DFT results

amorphous indium gallium oxide with an atomic In:Ga ratio of 1:5, Ga atom (bonded to 4 O; 3.03 Å from the defect) at interstitial H (charge -1; as H on metal; nearest metals Ga at 1.5 Å, Ga at 3.0 Å, Ga at 3.0 Å, Ga at 3.2 Å and Ga at 3.3 Å)
functional: LAK on r²SCAN geometries
remark: such values missed their lab check; a learned potential made the glass; usually not the lowest form at this charge
quadrupole coupling C_Q of ⁷¹Ga: -22.8 MHz

amorphous multicomponent oxide with In, Ga and Zn cations in a mole ratio of 2:3:1, Ga atom (neighbours O at 1.80, 1.81 and 1.93 Å; H at 1.65 Å; nearest metal Ga at 3.01 Å; 1.65 Å from the defect) at an O vacancy holding one H (charge +1; as H on metal; the missing O was bonded to 1 In, 2 Ga and 1 Zn; nearest metals Ga at 1.8 Å, Zn at 2.2 Å, In at 2.4 Å, Ga at 3.1 Å and Zn at 3.5 Å)
functional: LAK on r²SCAN geometries
remark: such values missed their lab check; a learned potential made the glass; includes a lasting rearrangement of the glass
quadrupole coupling C_Q of ⁷¹Ga: -29.7 MHz
field-gradient asymmetry η: 0.38

amorphous gallium zinc oxide with an atomic Ga:Zn ratio of 5:1, Ga atom (bonded to 4 O; 1.56 Å from the defect) at an O vacancy (charge +2; the missing O was bonded to 3 Ga; nearest metals Ga at 1.6 Å, Ga at 2.2 Å, Ga at 2.6 Å, Ga at 3.3 Å and Ga at 3.4 Å)
functional: r²SCAN
remark: such values missed their lab check; a learned potential made the glass; includes a lasting rearrangement of the glass
quadrupole coupling C_Q of ⁷¹Ga: 20.1 MHz
field-gradient asymmetry η: 0.80

amorphous multicomponent oxide with In, Ga and Zn cations in a mole ratio of 2:1:3, Ga atom (bonded to 4 O; 3.76 Å from the defect) at an O vacancy (charge 0; the missing O was bonded to 2 In and 2 Zn; nearest metals In at 1.3 Å, Zn at 2.1 Å, In at 2.4 Å, Zn at 3.1 Å and Zn at 3.1 Å)
functional: LAK on r²SCAN geometries
remark: such values missed their lab check; a learned potential made the glass; the sign means little, as η is near 1
quadrupole coupling C_Q of ⁷¹Ga: -10.5 MHz

amorphous multicomponent oxide with In, Ga and Zn cations in a mole ratio of 1:3:6, Ga atom (with a share of the trapped electrons; neighbours O at 1.85, 1.95, 1.95 and 2.12 Å; nearest metal In at 2.74 Å; 1.94 Å from the defect) at an O vacancy with one H 2.4 Å away (charge -1; as H on metal; the missing O was bonded to 2 In, 1 Ga and 1 Zn; the metals nearest to the vacant site are In at 1.7 Å, Ga at 1.9 Å, Zn at 2.3 Å, In at 2.6 Å and Zn at 3.4 Å)
functional: r²SCAN
remark: such values missed their lab check; a learned potential made the glass; it may ionize in a larger cell; metals trap two of the electrons, and in HSE06 such forms are almost never as stable as charge +1
quadrupole coupling C_Q of ⁷¹Ga: -11.7 MHz
field-gradient asymmetry η: 0.45

amorphous gallium zinc oxide with an atomic Ga:Zn ratio of 2:1, Ga atom (bonded to 4 O at 1.81 to 1.90 Å) (the lower in coupling of 2 such), quenched, defect-free, sample ID 4
functional: LAK on r²SCAN geometries
remark: such values missed their lab check; a learned potential made the glass
quadrupole coupling C_Q of ⁷¹Ga: -15.2 MHz

amorphous multicomponent oxide with In, Ga and Zn cations in a mole ratio of 5:1:3, Ga atom (bonded to 4 O; 2.94 Å from the defect) at interstitial H (charge -1; as H on metal; nearest metals In at 1.8 Å, In at 1.9 Å, Zn at 2.8 Å, Ga at 2.9 Å and Zn at 3.2 Å)
functional: LAK on r²SCAN geometries
remark: such values missed their lab check; a learned potential made the glass; usually not the lowest form at this charge
quadrupole coupling C_Q of ⁷¹Ga: -10.6 MHz

amorphous In-Ga oxide (In:Ga = 2:1), Ga atom (bonded to 4 O; 2.15 Å from the defect) at an O vacancy with one H 2.6 Å away (charge -1; as H on metal; the missing O was bonded to 2 In and 1 Ga; the metals nearest to the vacant site are In at 1.4 Å, In at 1.9 Å, Ga at 2.2 Å, In at 3.4 Å and In at 3.4 Å)
functional: HSE06 on r²SCAN geometries
remark: such values missed their lab check; a learned potential made the glass; metals trap two of the electrons, and in HSE06 such forms are almost never as stable as charge +1
quadrupole coupling C_Q of ⁷¹Ga: -8.4 MHz

amorphous InGaZnO4 with a low mass density of 5.24 g cm⁻³, Ga atom (bonded to 4 O; 2.92 Å from the defect) at interstitial H (charge -1; as a hydroxyl; nearest metals Zn at 2.5 Å, Zn at 2.6 Å, In at 2.8 Å, Ga at 2.9 Å and Zn at 3.1 Å)
functional: HSE06 on r²SCAN geometries
remark: such values missed their lab check; a learned potential made the glass; the structure isn't a minimum in HSE06; metals trap two of the electrons, and in HSE06 such forms are almost never as stable as charge +1
quadrupole coupling C_Q of ⁷¹Ga: 25.7 MHz

amorphous Ga-Zn oxide (Ga:Zn = 1:1), Ga atom (bonded to 4 O; 3.27 Å from the defect) at interstitial H (charge +1; as a hydroxyl; nearest metals Zn at 2.4 Å, Zn at 2.4 Å, Zn at 2.4 Å, Zn at 2.7 Å and Ga at 2.7 Å)
functional: HSE06 on r²SCAN geometries
remark: such values missed their lab check; a learned potential made the glass
quadrupole coupling C_Q of ⁷¹Ga: 15.9 MHz

amorphous In-Ga oxide (In:Ga = 1:1), Ga atom (bonded to 4 O at 1.83 to 1.91 Å), defect-free, quenched sample 5
functional: LAK on r²SCAN geometries
remark: such values missed their lab check; a learned potential made the glass
quadrupole coupling C_Q of ⁷¹Ga: 15.1 MHz

amorphous Ga2O3, Ga atom (bonded to 4 O; 3.35 Å from the defect) at an O vacancy (charge 0; the missing O was bonded to 3 Ga; nearest metals Ga at 1.4 Å, Ga at 1.5 Å, Ga at 2.8 Å, Ga at 3.2 Å and Ga at 3.3 Å)
functional: HSE06 on r²SCAN geometries
remark: such values missed their lab check; a learned potential made the glass
quadrupole coupling C_Q of ⁷¹Ga: 16.9 MHz

amorphous In-Ga oxide (In:Ga = 1:2), Ga atom (with a share of the trapped electrons; neighbours O at 1.84, 1.89 and 2.00 Å; nearest metal Ga at 2.47 Å; 1.57 Å from the defect) at an O vacancy (charge 0; the missing O was bonded to 2 Ga; nearest metals Ga at 1.6 Å, Ga at 1.7 Å, Ga at 2.6 Å, In at 3.3 Å and In at 3.5 Å)
functional: HSE06 on r²SCAN geometries
remark: such values missed their lab check; a learned potential made the glass
quadrupole coupling C_Q of ⁷¹Ga: 32.6 MHz
field-gradient asymmetry η: 0.56

amorphous multicomponent oxide with In, Ga and Zn cations in a mole ratio of 2:1:2, Ga atom (bonded to 4 O; 3.54 Å from the defect) at an O vacancy (charge +2; the missing O was bonded to 2 In, 1 Ga and 1 Zn; nearest metals Ga at 1.6 Å, Zn at 1.9 Å, In at 2.5 Å, In at 2.7 Å and In at 3.3 Å)
functional: HSE06 on r²SCAN geometries
remark: such values missed their lab check; a learned potential made the glass; includes a lasting rearrangement of the glass
quadrupole coupling C_Q of ⁷¹Ga: -23.5 MHz

amorphous multicomponent oxide with In, Ga and Zn cations in a mole ratio of 3:2:1, Ga atom (bonded to 5 O; 3.94 Å from the defect) at interstitial H (charge -1; as H on metal; nearest metals In at 1.8 Å, In at 1.9 Å, In at 2.7 Å, In at 3.0 Å and Zn at 3.2 Å)
functional: HSE06 on r²SCAN geometries
remark: such values missed their lab check; a learned potential made the glass; usually not the lowest form at this charge
quadrupole coupling C_Q of ⁷¹Ga: 19.6 MHz

amorphous multicomponent oxide with In, Ga and Zn cations in a mole ratio of 1:3:2, Ga atom (bonded to 4 O; 3.96 Å from the defect) at an O vacancy (charge +2; the missing O was bonded to 1 In and 2 Ga; nearest metals Ga at 2.4 Å, In at 2.5 Å, Ga at 2.5 Å, Zn at 2.9 Å and Zn at 3.3 Å)
functional: LAK on r²SCAN geometries
remark: such values missed their lab check; a learned potential made the glass; the sign means little, as η is near 1
quadrupole coupling C_Q of ⁷¹Ga: -19.9 MHz

amorphous multicomponent oxide with In, Ga and Zn cations in a mole ratio of 1:1:2, Ga atom (bonded to 4 O; 3.60 Å from the defect) at interstitial H (charge -1; as H on metal; nearest metals Zn at 1.6 Å, Ga at 1.8 Å, Zn at 2.9 Å, Ga at 3.0 Å and Ga at 3.3 Å)
functional: LAK on r²SCAN geometries
remark: such values missed their lab check; a learned potential made the glass; usually not the lowest form at this charge; includes a lasting rearrangement of the glass
quadrupole coupling C_Q of ⁷¹Ga: -11.3 MHz

amorphous gallium zinc oxide with an atomic Ga:Zn ratio of 1:2, Ga atom (bonded to 4 O; 2.99 Å from the defect) at an O vacancy (charge +2; the missing O was bonded to 3 Zn; nearest metals Zn at 1.8 Å, Zn at 1.9 Å, Ga at 3.0 Å, Ga at 3.1 Å and Ga at 3.2 Å)
functional: r²SCAN
remark: such values missed their lab check; a learned potential made the glass; includes a lasting rearrangement of the glass
quadrupole coupling C_Q of ⁷¹Ga: 26.2 MHz
field-gradient asymmetry η: 0.46